Simulation summary

r2SCAN meta-GGA run on Ba3LaAu4 (space group Pm) finished: density of states at the Fermi energy including spin-orbit interaction = 0.72 per eV per atom
r2SCAN meta-GGA run on MnPtSi (space group P-6m2) finished: Mn spin moment magnitude (with SOC) = 3.90 μ_B, net μ_spin (SOC) = 3.73 μB per formula unit
r²SCAN+U run on O8RbUV2 (space group P-3m1) finished: electron effective mass for density of states calculations = 2.9 m_0, effective density of states for electrons at T = 300 K = 1.2e+20 cm⁻³, separation between the lowest conduction band and the next one of the same spin = 0.00 eV, opposite-spin CB edge relative to the overall CB minimum = 0.27 eV, valence band DOS mass = 26 m_0, effective DOS Nv (T = 300 K) = 3.4e+21 cm⁻³
HSE06 hybrid DFT run on NiPd2O2(SeO4) (space group C2/c) finished: calculated VBM–CBM gap = 1.00 eV
r²SCAN with spin–orbit coupling run on I2K (space group C2/m) finished: r2SCAN gap with SOC = 1.80 eV
HSE06 hybrid DFT run on Br8KPuSr2 (space group P2/m) finished: calculated VBM–CBM gap = 3.45 eV
r2SCAN meta-GGA run on MoNb2V3 (space group R-3m) finished: bulk modulus B0 = 207 GPa
r2SCAN meta-GGA run on TlSr2SbO6 (space group P21/c) finished: E_form = -2.13 eV per atom